First-principles data

[r2SCAN on r2SCAN+rVV10 geometries] pristine (0001) facet of α-phase Al2O3, surface O atom (bonded to 5 Al; 2.2 Å below the adsorbate-free surface's top heavy atom; one of 2 alike) beside reacted AlMe3 (split into CH3Al (on O) and 2 × CH3 (on Al)), coverage = 0.73/nm2 (remark: other products may be lower): initial-state Bader charge of O (no core hole) = -1.70 e, atoms-in-molecules (AIM) charge on O with the core vacancy present and its charge counted = -0.99 e, initial-state ΔBE(O 1s) range across like atoms (max − min) = 0.12 eV
[r2SCAN on r2SCAN+rVV10 geometries] α-cristobalite SiO2 (101) with silanol number α_OH = 4.9 nm⁻² (single silanols), surface O atom (bonded to H and Si, and to Y of the adsorbate; 0.1 Å above the adsorbate-free surface's top heavy atom) beside intact adsorbed YCp3, coverage = 0.61/nm2: initial-state Bader charge of O (no core hole) = -1.50 e, atoms-in-molecules (AIM) charge on O with the core vacancy present and its charge counted = -1.07 e
[r²SCAN] monoclinic HfO2 (space group P21/c, no. 14), As_Hf, charge -1, atom: O with 1 As at 1.87 Å and 2 Hf at 2.11 to 2.12 Å, 1.9 Å from the defect: ground-state partial charge on oxygen from Bader analysis = -1.27 e, Bader charge difference Δq of O (defective minus pristine crystal) = 0.02 e